First-principles data

Mg4SSeTe2 in Cm was studied in SevenNet-0 (machine-learned potential), where its lowest optical phonon frequency at Γ (imaginary shown as negative) equals 52.35 cm^-1.

Within PBEsol, La4Mg3Ga in R-3m (+1.5% uniaxial strain along [1-100]) is found to have a lowest optical phonon frequency at Γ (imaginary shown as negative) of 63.79 cm^-1.

Within PET-OMat-S (machine-learned potential), rhombohedral RbSbTe$_{2}$ in R3m is found to have a lowest optical phonon frequency at Γ (imaginary shown as negative) of 50.85 cm^-1.

PbBe4SSe4 in I-4m2 was studied in PET-MAD-S 1.6 (machine-learned potential), where its lowest optical phonon frequency at Γ (imaginary shown as negative) equals 26.72 cm^-1.